Crystal, Space group, Method, Cell volume per atom [Å^3/atom]
Ba3Sc4O9, No. 148, r2SCAN, 14.4